Calculated properties

Al₄Cr in I4/m, ferromagnetic order; HSE06; net spin moment: 0.13 Bohr magnetons per atom
iron antimonate (FeSbO₄) in I4₁md, ferromagnetic order; r2SCAN (remark: doubtful); net spin moment: 0.50 Bohr magnetons per atom
cubic O₃SrV, +1.5% [110] uniaxial strain; PBEsol (remark: doubtful); net spin moment: 0.06 Bohr magnetons per atom
FeNb₂S₆ in Cm, ordered Cm structure with 56% unlike-atom pairs; r2SCAN+rVV10; net spin moment: 0.06 Bohr magnetons per atom